compound; system; theory; remark; energy relative to the wurtzite film [meV per formula unit]
Hf-doped layered hexagonal Al0.75Sc0.25N with charge-compensating cation vacancies (Hf on 6.25%, vacancies on 2.08% of cation sites), layers held flat; clamped to the wurtzite phase's (0001) plane at -2% biaxial strain, one quasi-random Al32Sc12Hf3N48 cell; DFT-PBEsol; not checked against measurements; 273.1